DFT results

CHOH adsorbed on Ru(10-15) precovered with 2,4-dimethylpentadienyl at 1.2 per nm² (1.69 nm² cell, dmpd: 2,4-dimethylpentadienyl) was studied in RPBE//rev-vdW-DF2 (remark: the same calculation in rev-vdW-DF2 missed its lab check on clean surfaces; the clean surface's cell may differ in width), where its change in adsorption energy from the clean surface (positive if weaker) equals 0.00 eV.
Rh(cyclo[CCH2CH2CHCHCH2CH2CH]) adsorbed on Rh(211) precovered with 15.0 O per nm² (1.07 nm² cell) was studied in rev-vdW-DF2 (remark: this method missed its lab check on clean surfaces; the surface itself rearranges; the search may have missed a lower arrangement of the layer; the clean surface was searched harder than the layer), where its change in adsorption energy from the clean surface (positive if weaker) equals 1.53 eV.